Simulation summary

| Compound | System | Method | Remark | C_Q (e²qQ/h) of ¹⁷O [MHz] |
|---|---|---|---|---|
| amorphous-phase InGaZnO4 | O atom (bonded to 1 In, 2 Ga and 1 Zn at 1.92 to 2.08 Å), pristine structure from quench run 6 | HSE06 on r2SCAN geometries | such values missed their lab check; a learned potential made the glass | 1.07 |